First-principles data

At the HSE level, NbSi₂C₃ in P6₃mc, hexagonal shows a density of states within about 0.4 eV of the Fermi level of 0.256 states/eV per atom. At the WC level, TaPt₃ in Fmmm, orthorhombic shows a density of states within about 0.4 eV of the Fermi level of 0.447 states/eV per atom. At the TM level, MnAg₂AuS₄ in I4̄2m, tetragonal shows a density of states within about 0.4 eV of the Fermi level of 0.409 states/eV per atom, a spin polarisation near the Fermi level of 50.80 % and a largest spin moment on one atom of 2.383 μB. At the PBEsol+D3(BJ) level, Cu2CdSnSeSTe2 in Cm shows a density of states within about 0.4 eV of the Fermi level of 0.129 states/eV per atom. According to OFR2, L21 LaAg₂In has a density of states within about 0.4 eV of the Fermi level of 0.455 states/eV per atom. At the GGA-PBEsol level, TaNiCoCu₃ in R3m, rhombohedral shows a density of states within about 0.4 eV of the Fermi level of 0.753 states/eV per atom, a shear modulus (Hill average) of 77.84 GPa, a Young's modulus (Hill average) of 208.5 GPa, a highest zone-centre vibration of the computed cell of 435.4 cm⁻¹, an energy of mixing from TaNiCu4 and TaNiCo4 in the F-43m structure of 35.19 meV/atom and a Poisson's ratio (Hill average) of 0.339. At the HSE level, TaVPd₁₀ in C2/m, monoclinic (on the lattice of HfTaPd10) shows a density of states within about 0.4 eV of the Fermi level of 0.350 states/eV per atom, a spin polarisation near the Fermi level of 8.74 % and a largest spin moment on one atom of 1.993 μB. At the LDA (VWN) level, ordered Sc₄ZrZn₀.₅Hg₀.₅ in I4/mmm, tetragonal shows a density of states within about 0.4 eV of the Fermi level of 1.440 states/eV per atom.